Computed values

According to DFT (r2SCAN), Y2HfO5 in Pnma has a theoretical smallest direct band-gap energy E$_{g}$,dir of 4.29 eV and a theoretical E$_{gap}$ with SO coupling of 4.30 eV.
According to DFT (r2SCAN), Mg$_{6}$Se$_{5}$S in C2/m, monoclinic (at T = 300 K) has a frequency at 50% cumulative lattice thermal conductivity for 100 nm grains of 81 cm⁻¹ and a frequency at 90% cumulative lattice thermal conductivity for 100 nm grains of 165 cm⁻¹.
According to DFT (PBEsol), Bi$_{3}$RhMn in Cmmm, orthorhombic has a ħω_p for each spin channel of 1.8 eV, a DOS at E$_{F}$ per spin channel of 0.22 per eV per atom, an electron-phonon coupling strength for carriers of either spin of 0.54 and a transport electron-phonon coupling constant for each spin channel of 0.53.
According to HSE06 + SOC, stannite ZnCu$_{2}$GeSe$_{4}$ in I$\bar{4}$2m, tetragonal has an equilibrium electron-hole pair density of the undoped crystal at 600 K of 1e+16 per cm³ and an equilibrium electron-hole pair density of the undoped crystal at 900 K of 2.8e+17 per cm³.
According to r2SCAN+rVV10, monoclinic Br2Cl2U in C2/m, #12 has an average on-site IFC (U) of 214 N/m, an average on-site IFC (Br) of 66 N/m and an average on-site IFC (Cl) of 76 N/m.
At the r2SCAN+rVV10 level, 1T-HfS$_{2}$ (at T = 600 K) shows a median phonon group velocity (heat-carrying modes, κ$_{max}$ direction) of 2.5 km/s and a median relaxation time τ of the heat carriers in the direction of maximum thermal conductivity of 11 ps.
According to r2SCAN and r2SCAN+rVV10, BiAsO$_{3}$ in P2$_{1}$/c, monoclinic has a static dielectric constant κ of 18.9.
At the r2SCAN+rVV10 level, SnZnAs$_{2}$ in P$\bar{4}$m2, tetragonal (remark: without LO-TO splitting) shows a highest phonon wavenumber at q = 0 (without LO–TO splitting) of 238 cm⁻¹.